Calculated properties

formula  space group  case  functional  remark  surface energy γ [J/m^2]
tetragonal NiCuAl4 (102) surface  P4/mmm  no spin  r²SCAN  -  1.52
tetragonal Cs4Al3Ti4BO16 (110) surface  I-42m  -  r²SCAN  -  0.95
HfZrOsPdSb2  R3m  (01-12) surface  PBEsol  may be polar  1.73
rhombohedral BaSnF6 (11-20) surface  R-3  -  r²SCAN  -  0.29
orthorhombic Li2Rh3Si5 (211) surface  Ibam  -  r²SCAN  -  1.26
monoclinic ZnSi2PN5 (100) surface  P21  -  r²SCAN  -  1.42
CsBaSb  Pnma  (001) surface  r²SCAN  -  0.34
cubic TaMo3 (331) surface  Fm-3m  -  r²SCAN  -  3.24
monoclinic ordered Sn0.125Ge0.875B3 (010) surface  Cm  -  r²SCAN  may be polar  1.74
monoclinic HfSnO4 (110) surface  P2/c  -  r²SCAN  -  1.49
ScTi7O12  Pca21  (011) surface  r²SCAN  perhaps lowered by a distortion  1.11
orthorhombic MgZnSi (111) surface  Cmmm  -  r²SCAN  -  0.42
MgNiO2  P42/mmc  (100) surface  r2SCAN+U  -  1.13
rhombohedral Cu37Ga9Si6 (11-20) surface  R3m  -  PBEsol  -  1.31
G-La2Si2O7 (10-1) surface  P21/c  -  r²SCAN  -  0.81
rhombohedral Sn2Te3 (0001) surface  R-3m  -  r2SCAN+rVV10  -  0.18
triclinic Ta10Ga5GeC2 (1-10) surface  P1  -  r²SCAN  -  1.89
tetragonal MgHf9Ga2Sb4 (411) surface  I-42m  -  r2SCAN+rVV10  -  1.81
trigonal CaAl2Si2O8 (10-12) surface  P-3c1  -  r²SCAN  -  0.98
orthorhombic Y3RuSe2 (001) surface  Immm  -  r²SCAN  -  0.61
perovskite BaZrS3  Pnma  (100) surface  r2SCAN+rVV10  -  0.73
ZrTiTa4O8N4  P-1  (10-2) surface  r²SCAN  -  1.31
Na4Au2O  P4/nmm  (001) surface  r²SCAN  -  0.40
trigonal NH4Ga4F12 (10-10) surface  P3m1  -  r²SCAN  perhaps lowered by a distortion  0.18